With r²SCAN, we obtain for a Zn atom (bonded to 4 O; 3.32 Å from the defect) at an O vacancy (charge +2; the missing O was bonded to 4 Zn; nearest metals Zn at 1.9 Å, Zn at 2.0 Å, Zn at 2.1 Å, Zn at 2.9 Å and Zn at 3.3 Å) in non-crystalline In-Zn oxide of metal composition In:Zn = 1:5 (remark: such values missed their lab check; a learned potential made the glass) a quadrupole coupling C_Q of ⁶⁷Zn of -26.4 MHz and a field-gradient asymmetry η of 0.86.
Calculations on a Zn atom (bonded to 5 O; 3.64 Å from the defect) at interstitial H (charge +1; as a hydroxyl; nearest metals In at 2.5 Å, Zn at 2.6 Å, In at 2.6 Å, Zn at 2.7 Å and Zn at 2.8 Å) in non-crystalline In–Ga–Zn oxide with [In]:[Ga]:[Zn] = 2:1:3 with r²SCAN (remark: such values missed their lab check; a learned potential made the glass; the sign means little, as η is near 1) yield a quadrupole coupling C_Q of ⁶⁷Zn of 14.7 MHz and a field-gradient asymmetry η of 0.99.
With LAK on r2SCAN geometries, we obtain for a Zn atom (bonded to 5 O; 3.78 Å from the defect) at an O vacancy holding one H (charge -1; as H on metal; the missing O was bonded to 2 In and 2 Zn; nearest metals Zn at 2.1 Å, Zn at 2.2 Å, In at 2.5 Å, In at 2.5 Å and In at 3.2 Å) in non-crystalline In-Zn oxide of metal composition In:Zn = 2:1 (remark: such values missed their lab check; a learned potential made the glass; the structure isn't a minimum in HSE06; it may ionize in a larger cell; metals trap two of the electrons, and in HSE06 such forms are almost never as stable as charge +1; includes a lasting rearrangement of the glass) a quadrupole coupling C_Q of ⁶⁷Zn of 17.3 MHz.
With LAK on r2SCAN geometries, we obtain for a Zn atom (bonded to 4 O; to 5 O without the defect; 3.65 Å from the defect) at an O vacancy holding two H (charge 0; as two H on metals; the missing O was bonded to 1 Ga and 3 Zn; nearest metals Ga at 1.8 Å, Zn at 2.0 Å, Zn at 2.7 Å, Zn at 2.8 Å and Zn at 3.1 Å) in amorphous Ga-Zn oxide (Ga:Zn = 1:5) (remark: such values missed their lab check; a learned potential made the glass) a quadrupole coupling C_Q of ⁶⁷Zn of 13.1 MHz.
With HSE06 on r2SCAN geometries, we obtain for a Zn atom (neighbours O at 1.88, 1.95, 2.00 and 2.07 Å; nearest metal Ga at 2.98 Å; 2.33 Å from the defect) at interstitial H (charge +1; as a hydroxyl; nearest metals Ga at 2.3 Å, Zn at 2.3 Å, Ga at 2.6 Å, Ga at 2.7 Å and Ga at 2.8 Å) in non-crystalline Ga-Zn oxide of metal composition Ga:Zn = 5:1 (remark: such values missed their lab check; a learned potential made the glass; includes a lasting rearrangement of the glass) a quadrupole coupling C_Q of ⁶⁷Zn of 25.8 MHz and a field-gradient asymmetry η of 0.64.
With r²SCAN, we obtain for a Zn atom (bonded to 4 O; 3.49 Å from the defect) at an O vacancy (charge 0; the missing O was bonded to 1 Ga and 3 Zn; nearest metals Zn at 1.4 Å, Ga at 1.7 Å, Zn at 2.5 Å, Zn at 2.7 Å and Zn at 2.8 Å) in non-crystalline Ga-Zn oxide of metal composition Ga:Zn = 1:2 (remark: such values missed their lab check; a learned potential made the glass; the sign means little, as η is near 1) a quadrupole coupling C_Q of ⁶⁷Zn of 22.0 MHz and a field-gradient asymmetry η of 0.93.
Calculations on a Zn atom (bonded to 5 O; to 4 O without the defect; 2.69 Å from the defect) at an O vacancy holding one H (charge -1; as H on metal; the missing O was bonded to 3 Ga; nearest metals Ga at 1.5 Å, Ga at 2.0 Å, Zn at 2.7 Å, Ga at 2.8 Å and Zn at 3.4 Å) in non-crystalline Ga-Zn oxide of metal composition Ga:Zn = 2:1 with HSE06 on r2SCAN geometries (remark: such values missed their lab check; a learned potential made the glass; metals trap two of the electrons) yield a quadrupole coupling C_Q of ⁶⁷Zn of -10.8 MHz.
Calculations on a Zn atom (with a share of the trapped electrons; neighbours O at 1.95 and 2.10 Å; nearest metal Zn at 2.48 Å; 1.43 Å from the defect) at an O vacancy (charge 0; the missing O was bonded to 1 Ga and 3 Zn; nearest metals Zn at 1.4 Å, Zn at 1.8 Å, Zn at 2.1 Å, Ga at 2.2 Å and Ga at 3.5 Å) in non-crystalline Ga-Zn oxide of metal composition Ga:Zn = 1:1 with LAK on r2SCAN geometries (remark: such values missed their lab check; a learned potential made the glass; the sign means little, as η is near 1) yield a quadrupole coupling C_Q of ⁶⁷Zn of 30.6 MHz and a field-gradient asymmetry η of 0.99.
With LAK on r2SCAN geometries, we obtain for a Zn atom (bonded to 4 O; 3.30 Å from the defect) at interstitial H (charge +1; as a hydroxyl; nearest metals Zn at 2.2 Å, Zn at 2.4 Å, Ga at 2.4 Å, In at 2.7 Å and Zn at 2.8 Å) in amorphous In-Ga-Zn oxide (In:Ga:Zn = 1:3:6) (remark: such values missed their lab check; a learned potential made the glass) a quadrupole coupling C_Q of ⁶⁷Zn of -19.4 MHz.
With LAK on r2SCAN geometries, we obtain for a Zn atom (bonded to 4 O; 3.91 Å from the defect) at an O vacancy holding one H (charge +1; as H on metal; the missing O was bonded to 1 In and 3 Zn; nearest metals In at 1.8 Å, Zn at 2.1 Å, Zn at 2.2 Å, Zn at 2.2 Å and In at 3.3 Å) in non-crystalline In-Zn oxide of metal composition In:Zn = 1:3 (remark: such values missed their lab check; a learned potential made the glass) a quadrupole coupling C_Q of ⁶⁷Zn of 16.6 MHz.
Calculations on a Zn atom (with a share of the trapped electrons; neighbours O at 1.93, 1.95 and 1.98 Å; nearest metal Ga at 2.47 Å; 1.49 Å from the defect) at an O vacancy (charge 0; the missing O was bonded to 2 Ga and 1 Zn; nearest metals Zn at 1.5 Å, Ga at 1.8 Å, Ga at 2.1 Å, Zn at 3.1 Å and Zn at 3.3 Å) in amorphous In-Ga-Zn oxide (In:Ga:Zn = 1:1:2) with LAK on r2SCAN geometries (remark: such values missed their lab check; a learned potential made the glass; includes a lasting rearrangement of the glass; the sign means little, as η is near 1) yield a quadrupole coupling C_Q of ⁶⁷Zn of 16.8 MHz and a field-gradient asymmetry η of 0.81.
With r²SCAN, we obtain for a Zn atom (bonded to 5 O; 3.90 Å from the defect) at an O vacancy with one H 3.6 Å away (charge -1; as H on metal; the missing O was bonded to 1 Ga and 3 Zn; the metals nearest to the vacant site are Zn at 1.2 Å, Ga at 1.6 Å, Zn at 2.4 Å, Ga at 3.0 Å and Ga at 3.5 Å) in non-crystalline In–Ga–Zn oxide with [In]:[Ga]:[Zn] = 1:3:2 (remark: such values missed their lab check; a learned potential made the glass; metals trap two of the electrons, and in HSE06 such forms are almost never as stable as charge +1) a quadrupole coupling C_Q of ⁶⁷Zn of 28.2 MHz and a field-gradient asymmetry η of 0.56.
With HSE06 on r2SCAN geometries, we obtain for a Zn atom (bonded to 4 O; 3.85 Å from the defect) at interstitial H (charge -1; as a hydroxyl; nearest metals Zn at 2.5 Å, In at 2.6 Å, In at 2.9 Å, In at 2.9 Å and In at 3.0 Å) in amorphous In-Zn oxide (In:Zn = 5:1) (remark: such values missed their lab check; a learned potential made the glass; it may ionize in a larger cell; metals trap two of the electrons, and in HSE06 such forms are almost never as stable as charge +1; the sign means little, as η is near 1) a quadrupole coupling C_Q of ⁶⁷Zn of -27.4 MHz.
Calculations on a Zn atom (bonded to 4 O at 1.92 to 2.06 Å) in amorphous In-Zn oxide (In:Zn = 1:1) (defect-free, quenched sample 7) with HSE06 on r2SCAN geometries (remark: such values missed their lab check; a learned potential made the glass) yield a quadrupole coupling C_Q of ⁶⁷Zn of 21.6 MHz.
Calculations on a Zn atom (bonded to 4 O at 1.98 to 2.10 Å) in non-crystalline In–Ga–Zn oxide with [In]:[Ga]:[Zn] = 2:1:2 (defect-free, quenched sample 6) with HSE06 on r2SCAN geometries (remark: such values missed their lab check; a learned potential made the glass) yield a quadrupole coupling C_Q of ⁶⁷Zn of 7.2 MHz.
With LAK on r2SCAN geometries, we obtain for a Zn atom (bonded to 4 O; 3.21 Å from the defect) at an O vacancy (charge +2; the missing O was bonded to 3 Zn; nearest metals Zn at 2.1 Å, Zn at 2.2 Å, Zn at 2.8 Å, Zn at 2.8 Å and Zn at 3.2 Å) in non-crystalline In-Zn oxide of metal composition In:Zn = 1:2 (remark: such values missed their lab check; a learned potential made the glass) a quadrupole coupling C_Q of ⁶⁷Zn of 25.9 MHz.